{"compound": "a free-standing (112) film of 6 cation layers cut from anatase (I41/amd) TiO2", "system": "with 1 HF taken up on each face per 29 Å² cell", "method": "r2SCAN+rVV10", "remark": "not checked against measurements", "surface stress f along the 5.34 Å cell axis (f > 0 for tension) [N/m]": -0.37, "surface stress in the in-plane direction orthogonal to the 5.34 Å edge of the surface cell (positive values tensile) [N/m]": 0.30, "magnitude of the surface shear stress along the 5.34 Å cell edge [N/m]": 0.00}